Calculated properties

monoclinic HfO2 (space group P21/c), La on Hf's site next to Si on Hf's site, charge 0, spin 1/2, about C1 symmetry, nucleus: Si with 5 O at 1.67 to 1.84 Å, part of the defect, 2.99 Å from the atom with the most spin; HSE06 (remark: a lower, rearranged state exists); net spin on the atom (in its Voronoi cell): -0.003 electrons; net s spin on the atom (in its PAW sphere): -0.002 electrons; net p spin on the atom (in its PAW sphere): -0.003 electrons; net d spin on the atom (in its PAW sphere): 0.001 electrons
4H-SiC (space group P63mc), As on Si's site next to vanadium (V, which isn't a vacancy) on Si's site, 4H polytype, charge +1, spin 1/2, on the hexagonal site of Si and the quasi-cubic site of Si, about Cs symmetry, nucleus: V with 4 C at 1.94 to 2.02 Å, part of the defect and with the most spin; r²SCAN on HSE06 geometries; net spin on the atom (in its Voronoi cell): 0.965 electrons